DFT results

According to GGA-PBEsol, O6 Rb1 Re2 (space group Fd-3m, #227) has a heat of formation of -1.67 eV atom⁻¹.
At the GGA-PBE level, C2 Ti1 Zr1 (space group P4/mmm, #123) (remark: doubtful: it includes the strain energy of another functional's geometry) shows a heat of formation of -0.81 eV atom⁻¹.
According to rev-vdW-DF2, B1 Be2 O6 V1 (space group R3, #146) (remark: doubtful: it includes the strain energy of another functional's geometry) has a heat of formation of -2.50 eV atom⁻¹.
According to GGA-PBE, Al2 In2 N5 Sc1 (space group R3m, #160) has a heat of formation of -0.73 eV atom⁻¹.
At the DFT-LDA level, As3 In4 P1 (space group Cmm2, #35) shows a heat of formation of -0.21 eV atom⁻¹.
According to GGA-PBEsol, Ru2Pt (space group P63/mmc) has a heat of formation of 0.02 eV atom⁻¹.
At the MACE-MPA-0 (machine-learned potential) level, Cd1 S4 Sc2 (space group Fd-3m, #227) shows a heat of formation of -1.57 eV atom⁻¹.
According to LAK, Cd5 Mg1 S3 Se3 (space group Pm, #6) (remark: doubtful: it includes the strain energy of another functional's geometry) has a heat of formation of -0.97 eV atom⁻¹.